Simulation summary

With r²SCAN+rVV10 with HSE06 band edges, we obtain for cubic LaPd₃ (110)/cubic ZnS (110) (remark: this method failed a lab check: a barrier's change between two metals on one substrate) an n-type Schottky barrier of 1.50 eV and a p-type Schottky barrier of 1.91 eV. With r²SCAN with HSE06 band edges, we obtain for Sr on Si(001) an n-type Schottky barrier of 0.136 eV and a p-type Schottky barrier of 0.983 eV. Calculations on rutile RuO₂ (100)/α-SrTa₂O₆ (100) with r²SCAN+rVV10 with HSE06 band edges (remark: this method failed a lab check: a barrier's change between two metals on one substrate) yield an n-type Schottky barrier of 1.99 eV and a p-type Schottky barrier of 2.81 eV. Calculations on cubic CoGa (110)/cubic NaCl (100) with r²SCAN+rVV10 with HSE06 band edges (remark: this method failed a lab check: a barrier's change between two metals on one substrate) yield an n-type Schottky barrier of 2.86 eV and a p-type Schottky barrier of 3.83 eV. Calculations on the interface between Ir (001) and ZrO2-terminated BaZrO₃ (001) (cubic perovskite structure) with r²SCAN+rVV10 with HSE06 band edges yield an n-type Schottky barrier of 2.22 eV. Calculations on Fm-3m Pt(110) on R-3c LaAlO3(10-14), fit 2 with r²SCAN+rVV10 with HSE06 band edges (remark: this method failed a lab check: a barrier's change between two metals on one substrate) yield an n-type Schottky barrier of 2.46 eV and a p-type Schottky barrier of 2.79 eV. With r²SCAN with HSE06 band edges, we obtain for Mo on InGaP2(110) (remark: this method failed a lab check: a barrier's change between two contacts on one III–V crystal; this method failed a lab check: a barrier's change between two nitrides or other such compounds on Si or Ge) an n-type Schottky barrier of 0.846 eV and a p-type Schottky barrier of 0.887 eV. With r²SCAN+rVV10 with HSE06 band edges, we obtain for orthorhombic AuSn₄ (010)/tetragonal CdZnTe₂ (100) [zincblende (110)] (remark: this method failed a lab check: a barrier's change between two metals on one substrate) an n-type Schottky barrier of 0.862 eV and a p-type Schottky barrier of 0.667 eV. With r²SCAN+rVV10 with HSE06 band edges, we obtain for tetragonal FePd (001)/cubic BeS (110) (remark: this method failed a lab check: a barrier's change between two metals on one substrate) an n-type Schottky barrier of 1.49 eV and a p-type Schottky barrier of 2.59 eV. Calculations on cubic ZrRu (110)/cubic SrTiO₃ (110) with r²SCAN+rVV10 with HSE06 band edges (remark: this method failed a lab check: a barrier's change between two metals on one substrate) yield an n-type Schottky barrier of 0.101 eV and a p-type Schottky barrier of 3.23 eV. With r²SCAN with HSE06 band edges, we obtain for Ni on BeTe(001) (remark: this method failed a lab check: a barrier's change between two contacts on one III–V crystal; this method failed a lab check: a barrier's change between two nitrides or other such compounds on Si or Ge) an n-type Schottky barrier of 2.15 eV and a p-type Schottky barrier of 0.259 eV. With r²SCAN+rVV10 with HSE06 band edges, we obtain for hexagonal WC (10-10)/TiO₂ (100) [P4₂/mnm] (remark: this method failed a lab check: a barrier's change between two metals on one substrate) an n-type Schottky barrier of 1.04 eV and a p-type Schottky barrier of 2.34 eV.